Ba3 O9 Ru2 Zr1 in P63/mmc, #194, Sc at the Ba position (site 1 of 2), 1-in-6 replacement
functional: DFT (PBE)
remark: doubtful: the result may have an error that comes from the set-up or the analysis
mean distance from the doped site to its 12 nearest neighbours: 2.882 Å

Al2 As3 In4 Sb3 in Cm, #8
functional: DFT (PBE)
mean distance from Al to its 4 nearest neighbours: 2.607 Å

GeSiO4 in Pmn21, (100) surface, 8.4 Å film
functional: DFT (PBE)
remark: doubtful: it includes the strain energy of another functional's geometry
surface energy: 1.90 J/m2

Pd1 Pt1 Si2 in P21/m, #11
functional: DFT (PBEsol)
density of states within about 0.2 eV of the Fermi level: 0.249 states/eV per atom

MnP-type PdGe in Pnma, (010) surface, 7.1 Å film
functional: DFT (PBE)
density of states within about 0.4 eV of the Fermi level: 0.435 states/eV per atom

B1 TiC
functional: DFT-LDA
density of states within about 0.2 eV of the Fermi level: 0.152 states/eV per atom
mean Fermi velocity: 5.549 10⁵ m/s

Mn2Cu3 in C2/m
functional: DFT (PBEsol)
density of states within about 0.2 eV of the Fermi level: 0.743 states/eV per atom
spin polarisation near the Fermi level: -27.12 %
largest spin moment on one atom: 3.030 μB

L12 Pt3Pb in Pm-3m
functional: DFT (PBEsol)
lattice constant a: 4.068 Å
measured: a = 4.04 Å (L1_2 (AuCu3 type))

ordered HgTe0.75S0.25 in P-43m, #215
functional: DFT (PBEsol)
shear modulus (Hill average): 11.41 GPa
Young's modulus (Hill average): 31.59 GPa
highest zone-centre vibration of the computed cell: 217.5 cm⁻¹
energy of mixing from HgTe and HgS in the F-43m structure: 22.43 meV/atom
Poisson's ratio (Hill average): 0.384
longitudinal speed of sound in a polycrystal: 2.775 km/s

FePtNi in P3m1, (11-20) surface, 4.0 Å film
functional: DFT (PBEsol)
density of states within about 0.2 eV of the Fermi level: 1.136 states/eV per atom
spin polarisation near the Fermi level: -60.48 %
largest spin moment on one atom: 2.960 μB

C5 Ge4 Pb1 in R3m, #160
functional: PET-OMat-S (machine-learned potential)
shear modulus (Hill average): 115.2 GPa
Young's modulus (Hill average): 270.8 GPa
elastic constant C11: 303.9 GPa
elastic constant C12: 59.47 GPa
elastic constant C13: 44.15 GPa
elastic constant C33: 349.0 GPa

L10 CoPt in P4/mmm, (101) surface, 10.9 Å film
functional: EAM (force field)
surface energy: 2.41 J/m2

Ag1 Bi1 Cr1 Mo1 O8 in I-4, #82
functional: DFT (PBEsol)
remark: doubtful
hole mass (harmonic mean over directions): 5.186 m_e

Na1 O2 Sb1 in C2/c, #15
functional: DFT (PBE)
mean distance from Sb to its 4 nearest neighbours: 2.115 Å

Cu5 In3 O4(100) surface in P2, #3, d_slab = 9.0 Å
functional: DFT (PBEsol)
density of states within about 0.2 eV of the Fermi level: 0.075 states/eV per atom

S4 Sn1 Zr1 in P3m1, #156, As at the S position (site 4 of 4), 1-in-16 replacement
functional: PBE+D3(BJ)
remark: doubtful: the moment doesn't fit the electron count, so bands are partly filled on this k-mesh
net spin moment of the cell: 0.778 μB
largest spin moment on one atom: 0.194 μB